H/Si(100)-(2×1) at 1 ML coverage (one H on each dimerized Si), band of the rock of CH3 bonded to N (mixed with the rock of CH3 bonded to C; the lower in wavenumber of 2 such; 5 modes per cell) at the reacting site after the step Si-H* + Hf(NEtMe)4 → Si-Hf(NEtMe)3* + HNEtMe, slab model with a cell area of 1.2 nm² by r2SCAN+rVV10 (remark: the product may have lower forms) => share of the named motion in the band 55 %
hydroxylated α-cristobalite SiO₂(101) (single silanols, 4.9 OH/nm²), band of the bend of OH bonded to Si (mixed with the Si-O stretch of OH bonded to Si; one mode per cell) at the reacting site before the step O-HfCl3* + H2S → O-HfCl2(SH)* + HCl (earlier: HfCl4 binds at O-H and loses Cl as HCl), slab model with a cell area of 1.6 nm² by r2SCAN+rVV10 => share of the named motion in the band 52 %
(0001)-oriented β-Si₃N₄ with 6.0 NH₂ and 6.0 NH surface species per nm², band of the rock of CH3 bonded to Si (the 3rd highest in wavenumber of 3 such; 2 modes per cell) at the reacting site after the step N-H* + SiMe3Cl → N-SiMe2Cl* + CH4, slab model with a cell area of 1.5 nm² by r2SCAN+rVV10 (remark: the product may have lower forms) => share of the named motion in the band 41 %